Task: estimate the LAK + Landauer transport result for Si at the Σ7 (0001) twist grain boundary in hcp Ru (substituting for Ru, 2.26 solute atoms per nm²) (remark: the same calculation in r2SCAN missed its lab check on pure metals' clean boundaries; the solute changed the boundary's structure; may not be converged).
Answer: Δγ_GB (specific resistance change from the clean GB) 0.029 fΩ m², specific resistance 0.662 fΩ m², mean electron reflectance 52.9 % and area-normalized Landauer conductance 0.7983 ×10¹⁵ S/m²

Q: What does r²SCAN + Landauer transport give for sulfur at a Σ3 (110) twist grain boundary in body-centered cubic molybdenum (on Mo sites, solute coverage 1.19 atoms/nm²) (remark: this method missed its lab check on pure metals' clean boundaries; may not be converged)?
A: The Δγ_GB (specific resistance change from the clean GB) is 0.191 fΩ m², the specific resistance is 0.951 fΩ m², the mean electron reflectance is 52.4 % and the area-normalized Landauer conductance is 0.5506 ×10¹⁵ S/m².

Task: estimate the PBEsol + Landauer transport result for N at the Σ5 [001] symmetric tilt grain boundary with (310) boundary plane in fcc Cu (interstitial segregant, 1.24 atoms/nm² of boundary) (remark: the same calculation in r2SCAN missed its lab check on pure metals' clean boundaries; may not be converged).
Answer: Δγ_GB (specific resistance change from the clean GB) 0.192 fΩ m², specific resistance 0.343 fΩ m², mean electron reflectance 28.2 % and area-normalized Landauer conductance 0.8236 ×10¹⁵ S/m²